Calculated properties

* CaMn2Sn2 [I4/mmm, no. 139]: r2SCAN meta-GGA (remark: not the ground state) calculated E_gap 0.00 eV
* LaInH6 [R-3m, no. 166]: HSE06 hybrid DFT calculated E_gap 0.00 eV
* C6H10ClNPbS2 [P-1, no. 2]: PET-OMAD-S+D3(BJ) (machine-learned potential) (remark: without LO-TO splitting) highest-frequency Γ mode without LO–TO splitting 3018 1/cm
* SrO6Br2 [C2/c, no. 15], on the lattice of BaO6Br2: PBE0 calculated E_gap 6.94 eV
* BaMgAsH [P4/nmm, no. 129]: DFT (PBEsol) E_f -0.84 eV/atom
* ordered Hf0.75Ti0.25O2 [Pm-3m, no. 221]: BEEF-vdW volume 10.6 Å3/atom
* Sc3SbSe2Te4 [Pm, no. 6]: HSE06+D3 calculated E_gap 1.26 eV
* NbSn2S3Se3 [R3, no. 146]: rev-vdW-DF2 volume 24.4 Å3/atom